Simulation summary

Q: What does vdW-DF-C09 give for W substituting for Al (site 3 of 3) in Al3GaO6 in R3 (1 in 12) (remark: doubtful: it includes the strain energy of another functional's geometry)?
A: The energy of substitution is 6.56 eV.

Task: estimate the PW91 result for TiMo5 in P2/m.
Answer: DOS near E_F (about ±0.2 eV) 0.629 states/eV per atom

Task: estimate the GGA-PBE result for an ordered Mg₀.₅Zn₀.₅O(100) slab in Pmn2₁ (film 6.5 angstroms in thickness).
Answer: ionisation energy 5.81 eV

Q: What does GGA-PBE give for an O atom occupying a F lattice site (O_F) in LiF₂H in R3̄m (1/16 substitution)?
A: The net spin magnetization integrated over the cell is 1 μ_B.

Task: estimate the DFT-LDA result for a neutral Cu vacancy in AgCuAl in Imm2 (27-atom cell, from the pure elements) (remark: doubtful: it includes the strain energy of another functional's geometry).
Answer: formation enthalpy 0.61 eV

Task: estimate the PET-OMat-S (machine-learned potential) result for a vacancy-ordered double perovskite Rb₂SnBr₆(111) slab (film 6.1 angstroms in thickness).
Answer: surface energy 0.03 J m-2

Task: estimate the HSE06@PBE result for the (100) surface of rutile SnO2 in P42/mnm (4.8 Å film).
Answer: computed E_gap 3.22 eV
Experimentally, bulk SnO2 (rutile, P42/mnm) has a band gap of 3.7 eV.

Task: estimate the GGA-PBEsol result for Sn substituting for In in InGaAl2N4 in P-42m (1 in 4) (remark: doubtful).
Answer: net spin magnetization integrated over the cell 0.312 μ_B and largest local magnetic moment (spin contribution) 0.017 μ_B

Q: What does GGA-PBE give for a two-dimensional (2D) nanosheet of MoSSe?
A: The ionisation energy is 5.59 eV.

Q: What does GGA-PBE give for an Y₂Sc₃N₅(100) slab in C2/m (film 19.1 angstroms in thickness)?
A: The nearest-neighbor distance averaged over all atoms is 2.185 angstrom, the extent of the slab's atomic coordinates along the surface normal is 17.75 angstrom and the closest atom–atom distance is 1.964 angstrom.

Task: estimate the PET-OMat-S (machine-learned potential) result for an ordered Sc₀.₈Al₀.₂N(100) slab in C2/m (film 13.5 angstroms in thickness).
Answer: surface energy 3.05 J m-2

Task: estimate the GGA-PBEsol result for ordered Sc₀.₅Al₀.₅N in R3̄m.
Answer: atomic volume 9.7 Å³ per atom

Q: What does r²SCAN give for neutral interstitial W (Wᵢ) in WO₃ in P4/mmm (biaxially strained by -1% in the (001) plane, supercell of 32 atoms, tungsten-rich) (remark: doubtful: it includes the strain energy of another functional's geometry)?
A: The formation enthalpy is 2.82 eV.

Task: estimate the DFT-LDA result for a sheet of WSSe in R3m (2 layers) (remark: doubtful).
Answer: ionisation energy 4.66 eV

Task: estimate the PET-OMat-S (machine-learned potential) result for a neutral Cd antisite on the Zn site (Cd_Zn) in ordered Cd₀.₇₅Zn₀.₂₅Te in P3m1 (32-atom supercell, referenced to the pure elements).
Answer: formation enthalpy -0.10 eV

Q: What does GGA-PBEsol give for neutral interstitial S (Sᵢ) in Tl₃SbS₃ in R3m (28 atoms/cell)?
A: The max. displacement of host atoms is 1.282 angstrom.

Task: estimate the GGA-PBEsol result for a neutral Sn vacancy (V_Sn) in CdSnF₆ in R3̄ (biaxially strained by +1.2% in the (0001) plane, cell of 32 atoms) (remark: doubtful).
Answer: net spin magnetization integrated over the cell 4 μ_B

Task: estimate the r²SCAN result for the (11-20) surface of In2AlNP2 in P3m1 (3.8 Å film).
Answer: computed lowest direct bandgap 2.207 eV

Q: What does rev-vdW-DF2 give for TaMoS₂Se₂ in P6̄m2 (remark: doubtful)?
A: The DOS near E_F (about ±0.4 eV) is 0.401 states/eV per atom.

Q: What does r²SCAN give for a neutral Al vacancy (V_Al) (site 1 of 3) in Al₃B₅N₈ in Cm (32 atoms/cell) (remark: doubtful: the moment doesn't fit the electron count, so bands are partly filled on this k-mesh)?
A: The net spin magnetization integrated over the cell is 1.448 μ_B and the largest local magnetic moment (spin contribution) is 0.484 μ_B.

Q: What does GGA-PBEsol give for TiSn₃S₄Te₄ in R3m?
A: The DOS near E_F (about ±0.4 eV) is 0.395 states/eV per atom.

Q: What does SevenNet-l3i5+D3(BJ) (machine-learned potential) give for ordered Al₀.₅In₁.₅PO₅ in P1?
A: The arithmetic mean of the Voigt and Reuss shear moduli is 39.28 GPa, the VRH Young's modulus is 98.09 GPa, the maximum phonon frequency at Γ (simulation cell) is 1053 cm⁻¹, the ν_H is 0.249, the longitudinal sound velocity v_l (polycrystalline) is 4.908 km s⁻¹ and the aggregate shear-wave velocity V_S is 2.838 km s⁻¹.

Task: estimate the HSE result for a SnGe₂Te₃(010) slab in Cm (film 4.3 angstroms in thickness).
Answer: computed lowest direct bandgap 1.094 eV

Q: What does GGA-PBE give for BaPb₂As₂O₈ in P1 (remark: doubtful: it includes the strain energy of another functional's geometry)?
A: The formation energy per atom is -1.59 eV per atom.